DFT results

| Crystal | Symmetry | Case | Theory | Remark | Work function Φ [eV] |
|---|---|---|---|---|---|
| orthorhombic W₂GeSi₃ (010) surface | Amm2 | 9.1 Å film | PBEsol | - | 4.46 |
| hexagonal Sn₅Ba (112̄0) surface | P6/mmm | 5.3 Å film | LDA | doubtful | 3.67 |
| HfCo | - | (110)-cut slab, about 9 Å thick, with Sn for the outermost Hf | PBE | - | 4.48 |
| Li2Si | R-3m | (11-20) surface, 4.3 Å film | PBE+D3(BJ) | - | 2.85 |
| tetragonal Al₂NiNb (100) surface | I4̄m2 | 5.7 Å film | PBEsol | - | 4.30 |
| monoclinic ZrHfS₃Te | Cm | two-dimensional (2D) nanosheet, 2 layers | LDA | doubtful | 5.29 |
| rhombohedral NiPd (101̄0) surface | R3̄m | 4.6 Å film | PBEsol | - | 5.04 |
| tetragonal InCo₂Zr₂ (100) surface | P4/mbm | 10.6 Å film | PBEsol | - | 3.63 |
| rhombohedral GaSbSe₂Te | R3m | two-dimensional (2D) nanosheet, 3 layers | LDA | doubtful | 5.48 |
| ReMoS₄ | - | neutral S vacancy (next to 2 Mo and 1 Re) in a sheet, 36-atom cell | PBEsol | - | 4.47 |
| orthorhombic Sn₄Cu (110) surface | Ccce | 8.5 Å film | PBEsol | - | 4.01 |
| rhombohedral Nb₂CN (112̄0) surface | R3̄m | 4.7 Å film | PBEsol | - | 4.08 |
| monoclinic CoOsSb₄ (110) surface | P2/m | 5.6 Å film | PBE | - | 4.02 |
| tetragonal CoMo (101) surface | P4/mmm | 4.3 Å film | PBEsol | - | 4.95 |
| tetrataenite (FeNi) | - | (101)-oriented surface, 8.1 Å film | PBE | - | 4.76 |
| TaNb2C3 | P-3m1 | (10-10) surface, 5.4 Å film | PBEsol | - | 4.07 |
| GeIn₂Te₄ | - | two-dimensional (2D) nanosheet | WC | - | 5.20 |
| monoclinic PtHfS₂Te₂ | Pm | two-dimensional (2D) nanosheet, 1 layer | r²SCAN+rVV10 | - | 5.35 |
| Ti2HfCN2 | Imm2 | (010) surface, 8.7 Å film | r2SCAN | - | 2.92 |
| NiAl | - | (110) film, about 8 Å thick | PBE | - | 4.62 |
| tetragonal NiCoSi₄ (100) surface | P4/nmm | 5.6 Å film | PBE | - | 4.90 |
| rhombohedral WVCN (112̄0) surface | R3m | 4.5 Å film | PBEsol | - | 4.66 |
| D022 Pd₃Nb (100) surface | I4/mmm | 7.8 Å film | r2SCAN | - | 4.67 |
| orthorhombic Ni₂GeSi (110) surface | Pmm2 | 9.0 Å film | PBEsol | - | 4.75 |